HSE06 ΔSCF on r2SCAN+rVV10 geometries gives a surface Al atom (bonded to 3 N, and to C of the adsorbate; 1.7 Å below the adsorbate-free surface's top heavy atom) beside intact adsorbed InMe3 on (0001)-oriented AlN with three-quarters of a monolayer of fluorine atoms, referenced to the topmost aluminum layer (coverage 1.00 per nm²) (remark: its lab check passed, but had no case like this; the slab has an unscreened polarization field; partly dissociated, with a bond stretched by over 18%; the slab's own field lowers the top's lines by roughly 0.55 eV against the substrate's; its calibration, in a metal, may not carry over; at best metastable, as a reacted form is lower; a bond of the surface opens) an Al 2p3/2 binding energy (referenced to the vacuum level of the adsorbate-free surface, calibrated to one measured line) of 79.34 eV.
r2SCAN ΔSCF on r2SCAN+rVV10 geometries predicts that a surface Al atom (bonded to 5 O; 2.4 Å below the adsorbate-free surface's top heavy atom) beside intact adsorbed MeOH on bare amorphous Al2O3 (coverage 0.90 per nm²) (remark: one small patch, and a learned potential made the glass; its calibration, in a metal, may not carry over; at best metastable, as a reacted form is lower) has an Al 2p3/2 binding energy (referenced to the vacuum level of the adsorbate-free surface, calibrated to one measured line) of 80.30 eV.
r2SCAN ΔSCF on r2SCAN+rVV10 geometries predicts that a surface Al atom (bonded to 9 Al, and to Zr of the adsorbate; 0.2 Å above the adsorbate-free surface's top heavy atom) beside intact adsorbed ZrCp(NMe2)3 on bare Al(111) (coverage 0.91 per nm²) (remark: its lab check passed, but had no case like this; partly dissociated, with a bond stretched by over 18%) has an EB(Al 2p3/2) (EF = 0, calibrated to one experimental line) of 72.43 eV, a binding energy offset of the aluminum 2p3/2 photoemission peak from the substrate's own peak of -0.22 eV, a ΔBE_initial(Al 2p3/2) vs. substrate peak of -0.19 eV and an Al 2p3/2 core-level shift from the substrate line (final-state part only) of -0.03 eV.